Computed values

ωB97M-V/C-PCM//B3LYP-D4 predicts that the aqueous cleavage of the Zr-N bond of Zr(OH)3-NHZr(OH)3 (a cluster model of the oxidised surface of a nitride of Zr) by OH⁻ (3 further explicit waters, etchant at 1 mol/L, hydrolysis) (remark: this method missed its lab check; the change with temperature is unreliable; rough, as its top isn't a saddle; the metal has fewer neighbors than in many solids, so may react far more easily than its film; the metal may hold too few waters; ωB97M-V's barriers on metals are below measured ones; forms with a further bridge, which can be much lower, were left out) has a log10 of the Eyring rate per bond in s⁻¹ (80 °C, 1 mol/L of etchant) of 6.1.
rev-vdW-DF2 gives CH3C(O)NCH adsorbed on the Ni (111) facet a C-O bond length within the adsorbate of 1.25 Å.
rev-vdW-DF2 predicts that an ordered monolayer of the thiol C10H5F17S (R-SH → RS* + H*, R = 1H,1H,2H,2H-perfluorodecyl, H* on a surface anion) on pristine (101) face of TiO2 in the anatase structure (areal density 2.07 nm⁻², 2-molecule supercell) (remark: protons moved, so the layer isn't quite the equation's product) has a number of gauche bonds in the tails of 0 per cell, a mean number of bonds to the surface of 1 per molecule and a mean bond length from the molecule's S to the surface's Ti of 2.75 Å.
BEEF-vdW on rescaled rev-vdW-DF2 geometries gives one substitutional arsenic atom on the molybdenum sublattice 1.2 Å below the hexagonal MoSi2(10-11) surface terminated by silicon (As shifts off the site during geometry optimization) (remark: the same calculation in rev-vdW-DF2 missed its lab check on pure metals; a host atom moved far off its site; metastable, as the impurity lies lower away from the site) a substitution energy (As taken from gaseous AsH3 minus 3/2 H2, Mo returned to solid Mo) of 1.01 eV and a segregation energy (from the like site 4.6 Å deep, negative if this site is favored) of -3.19 eV.
DFT (PBEsol) predicts that a 5-atom Co cluster on the bare RuO2(110) surface (unreacted adsorbed state) (remark: the same calculation in r2SCAN+rVV10 missed its lab check; the slab's magnetism may be an artefact) has an energy of the heaped or upright form less the flat-lying form of -0.55 eV.
DFT (r2SCAN) predicts that an H atom (neighbours In at 1.77 Å (which has 5 O), In at 2.18 Å (5 O); nearest O at 2.21 and 2.58 Å) at interstitial H (charge -1; as H on metal; nearest metals In at 1.8 Å, In at 2.2 Å, In at 2.5 Å, In at 3.0 Å and In at 3.1 Å) in amorphous In-Ga oxide (In:Ga = 3:1) (remark: such values missed their lab check, which had only other elements; a learned potential made the glass; usually not the lowest form at this charge) has a quadrupole coupling C_Q of ²H of 0.045 MHz and a field-gradient asymmetry η of 0.29.
CCSD(T)//ωB97X-D3(BJ) predicts that the reaction CoI(CO)2(g) + e⁻ → Co(CO)2⁺(g) + I⁻(g) + e⁻ (remark: not checked against measurements) has a thermochemical threshold energy at 0 K of 6.71 eV.
RPBE-D3(0) on r²SCAN+rVV10 geometries gives a single HCl molecule on a suspended graphene membrane with one hydrogen-passivated pore (ten atoms of two fused rings removed, 8 edge sites, one H per site) (remark: r2SCAN+rVV10 missed its lab check on the few such cases measured; partly strain, at r2SCAN+rVV10's lattice constant; only a gas that has settled in a well meets a barrier) an energy relative to the free gas (at the transition state for passing through) of -0.109 eV.
DFT (r2SCAN) predicts that wz-ZnO with a cation-site Be concentration of 25% ((0001) film, -2% biaxial strain, one Zn36Be12O48 SQS) (remark: the same calculation in r2SCAN+rVV10 missed its lab check) has an optical permittivity perpendicular to c of 3.81 and an optical permittivity along c of 3.97.
DLPNO-CCSD(T)/CBS//B3LYP-D4 plus ωB97M-V/SMD solvation gives the hydrolytic breaking of the Si-Si bond by aqueous acid (H3O⁺) in silicon modeled as the cluster SiH(SiH3)(OH)-SiH3 (3 additional explicit water molecules, 1 M etchant, associative mechanism) (remark: this method missed its lab check; probably too high, as the hydronium must stay beside the bond) a Gibbs energy of the reactant complex relative to the separated reactants (25 °C) of 29.0 kJ/mol, a Gibbs energy of the first transition state relative to the separated reactants (Si-O forms and H transfer, 25 °C) of 66.4 kJ/mol, a Gibbs energy of the second transition state relative to the separated reactants (Si-Si breaks and 2 H transfers, 25 °C) of 167.3 kJ/mol and a Gibbs energy of the product complex relative to the separated reactants (25 °C) of -49.8 kJ/mol.
rev-vdW-DF2//r²SCAN+rVV10 gives the reaction [C4H9S]* + MoO2Cl2 → Cl* + [C4H9S]MoO2Cl at a full inhibitor layer of butanethiol (bound by BuSH → C4H9S* + H*; 5.1 per nm²) on bare C54-TiSi2(001) (1.57 nm² cell) (remark: not checked against measurements; from a constrained structure, not a true saddle; the slab has a lower form; the true top may be higher) a transition-state energy (relative to the separated reactants) of 0.50 eV and an activation barrier (from the adsorbed state) of 1.08 eV.
scalar-relativistic r²SCAN predicts that an isolated neutral H–Pb atom pair (energies in the center-of-mass system, classical scattering by the repulsive branch of the lowest state identified) (remark: not checked against measurements) has a momentum-transfer cross section (at 100 eV) of 1.30 Å², a momentum-transfer cross section (at 300 eV) of 0.634 Å², a momentum-transfer cross section (at 1000 eV) of 0.246 Å² and a momentum-transfer cross section (at 3000 eV) of 0.0897 Å².